First-principles data

formula; case; method; remark; O 1s binding energy shift without final-state effects, relative to the O average in the defect-free film [eV]; initial-state O 1s core-level binding energy shift relative to the same atom in the defect-free structure [eV]
amorphous InGaZnO_x (In/Ga/Zn molar ratio 3/1/1); "O atom (bonded to 2 In, 1 Ga and 1 Zn; 3.83 Å from the defect) at interstitial H (charge -1; as a hydroxyl; nearest metals In at 2.5 Å, Zn at 2.7 Å, In at 2.7 Å, In at 2.8 Å and Zn at 3.1 Å)"; DFT (r2SCAN); "not checked against measurements; a learned potential made the glass; it may ionize in a larger cell; metals trap two of the electrons, and in HSE06 such forms are almost never as stable as charge +1; without the cell's charged background, about 0.2 eV higher per unit of positive charge; with the core hole its sign may differ"; -0.68; -0.15
amorphous InGaZnO_x (In/Ga/Zn molar ratio 2/1/1); "O atom (bonded to 1 In, 1 Ga and 1 Zn; 3.30 Å from the defect) at an O vacancy (charge +2; the missing O was bonded to 1 In, 1 Ga and 2 Zn; nearest metals Zn at 1.9 Å, In at 2.4 Å, Zn at 2.8 Å, Ga at 2.8 Å and Ga at 3.6 Å)"; DFT (r2SCAN); "not checked against measurements; a learned potential made the glass; includes a lasting rearrangement of the glass; without the cell's charged background, about 0.2 eV higher per unit of positive charge; with the core hole its sign may differ"; 0.22; 0.02
amorphous InGaZnO_x (In/Ga/Zn molar ratio 1/3/2); "O atom (neighbours Ga at 1.86 Å (which has 4 O), Ga at 1.88 Å (4 O), Zn at 1.95 Å (4 O); 2.39 Å from the defect) at an O vacancy (charge 0; the missing O was bonded to 2 In, 1 Ga and 1 Zn; nearest metals In at 1.8 Å, In at 1.9 Å, Ga at 2.2 Å, Zn at 2.5 Å and Ga at 3.6 Å)"; DFT (r2SCAN); "not checked against measurements; a learned potential made the glass; with the core hole its sign may differ"; 0.28; 0.55
amorphous InGaZnO_x (In/Ga/Zn molar ratio 1/1/4); "O atom (neighbours Ga at 1.80 Å (which has 4 O), Zn at 1.96 Å (4 O), In at 2.16 Å (5 O); 2.72 Å from the defect) at interstitial H (charge -1; as H on metal; nearest metals Zn at 1.6 Å, Zn at 1.9 Å, Zn at 2.6 Å, Zn at 2.8 Å and Zn at 2.9 Å)"; DFT (r2SCAN); "not checked against measurements; a learned potential made the glass; usually not the lowest form at this charge; includes a lasting rearrangement of the glass; without the cell's charged background, about 0.2 eV higher per unit of positive charge; with the core hole its sign may differ"; -0.25; -0.63
amorphous InGaZnO4 generated with a cooling rate of 270 K/ps; "O atom (bonded to 1 In, 1 Ga and 2 Zn; 3.30 Å from the defect) at interstitial H (charge -1; as H on metal; nearest metals Ga at 1.7 Å, Zn at 1.8 Å, Zn at 2.6 Å, In at 3.0 Å and Ga at 3.1 Å)"; DFT (r2SCAN); "not checked against measurements; a learned potential made the glass; usually not the lowest form at this charge; without the cell's charged background, about 0.2 eV higher per unit of positive charge; with the core hole its sign may differ"; 0.55; -0.09
a-InGaO (In:Ga = 3:1); "O atom (bonded to 4 In; 2.77 Å from the defect) at an O vacancy (charge 0; the missing O was bonded to 3 In; nearest metals In at 1.7 Å, In at 2.0 Å, In at 2.1 Å, In at 3.7 Å and In at 3.7 Å)"; DFT (r2SCAN); "not checked against measurements; a learned potential made the glass; the structure isn't a minimum in HSE06; it may ionize in a larger cell; with the core hole its sign may differ"; 0.57; 0.35
a-InGaO (In:Ga = 1:1); "O atom (bonded to 1 In and 2 Ga; 3.70 Å from the defect) at an O vacancy holding one H (charge +1; as H on metal; the missing O was bonded to 2 In and 1 Ga; nearest metals In at 1.8 Å, In at 2.0 Å, Ga at 2.8 Å, In at 3.6 Å and Ga at 3.7 Å)"; DFT (r2SCAN); "not checked against measurements; a learned potential made the glass; includes a lasting rearrangement of the glass; without the cell's charged background, about 0.2 eV higher per unit of positive charge; with the core hole its sign may differ"; 0.54; 0.49
amorphous In-Zn oxide (In:Zn = 1:5); "O atom (bonded to 2 In and 2 Zn; 2.71 Å from the defect) at interstitial H (charge -1; as a hydroxyl; nearest metals Zn at 2.3 Å, Zn at 2.4 Å, Zn at 2.4 Å, Zn at 2.5 Å and In at 2.8 Å)"; DFT (r2SCAN); "not checked against measurements; a learned potential made the glass; it may ionize in a larger cell; metals trap two of the electrons, and in HSE06 such forms are almost never as stable as charge +1; without the cell's charged background, about 0.2 eV higher per unit of positive charge; with the core hole its sign may differ"; 0.02; -0.17
amorphous InGaZnO_x (In/Ga/Zn molar ratio 10/1/1); "O atom (of a hydroxyl; neighbours In at 2.18 Å (which has 5 O), In at 2.19 Å (5 O); H at 0.982 Å; 0.98 Å from the defect) at interstitial H (charge +1; as a hydroxyl; nearest metals In at 2.6 Å, In at 2.6 Å, In at 3.0 Å, In at 3.1 Å and In at 3.2 Å)"; DFT (r2SCAN); "not checked against measurements; a learned potential made the glass; includes a lasting rearrangement of the glass; without the cell's charged background, about 0.2 eV higher per unit of positive charge; with the core hole its sign may differ"; 0.33; 0.59
amorphous-phase In2O3; "O atom (bonded to 4 In; 3.77 Å from the defect) at interstitial H (charge +1; as a hydroxyl; nearest metals In at 2.6 Å, In at 2.6 Å, In at 2.8 Å, In at 2.8 Å and In at 3.5 Å)"; DFT (r2SCAN); "not checked against measurements; a learned potential made the glass; without the cell's charged background, about 0.2 eV higher per unit of positive charge; with the core hole its sign may differ"; 0.41; 0.06
amorphous In-Ga oxide (In:Ga = 2:1); "O atom (bonded to 2 In and 1 Ga; 3.33 Å from the defect) (the higher in shift of 2 such) at an O vacancy holding two H (charge +2; as one H on metal and a hydroxyl; the missing O was bonded to 3 In and 1 Ga; nearest metals In at 2.1 Å, Ga at 2.1 Å, In at 2.4 Å, In at 2.6 Å and In at 3.3 Å)"; DFT (r2SCAN); "not checked against measurements; a learned potential made the glass; without the cell's charged background, about 0.2 eV higher per unit of positive charge; with the core hole its sign may differ"; 0.28; 0.27
a-InZnO (In:Zn = 1:2); "O atom (bonded to 2 In and 2 Zn; 3.50 Å from the defect) at an O vacancy holding two H (charge +2; as one H on metal and a hydroxyl; the missing O was bonded to 2 In and 2 Zn; nearest metals Zn at 2.0 Å, In at 2.1 Å, In at 2.6 Å, Zn at 3.0 Å and Zn at 3.0 Å)"; DFT (r2SCAN); "not checked against measurements; a learned potential made the glass; without the cell's charged background, about 0.2 eV higher per unit of positive charge; with the core hole its sign may differ"; 0.08; 0.04